First-principles data

DFT-r2SCAN predicts that Rb2BiF6 (P21/c) has an effective electron mass in the b direction of 8.9 m0, an effective electron mass at 22° to the a* axis of 9.5 m0 and an effective mass of electrons at an angle of 5° to [10$\bar{1}$] of 23 m0. DFT-r2SCAN predicts that Ra2BiF8 (Imm2) has an effective electron mass in the b direction of 11 m0, an electron mass parallel to the a-axis of 36 m0 and an electron effective mass m$_e$* along the c direction of 45 m0. r2SCAN+rVV10 gives GeNbSe$_4$ (P2$_1$, no. 4) an electron mass parallel to the a-axis of 0.37 m0, an effective electron mass in the b direction of 0.43 m0 and a conduction-band effective mass normal to the (001) plane of 3.2 m0. r2SCAN+U+rVV10 gives FeO$_2$F$_2$ (P$\bar{1}$, no. 2) an effective electron mass in the b direction of 4.7 m0.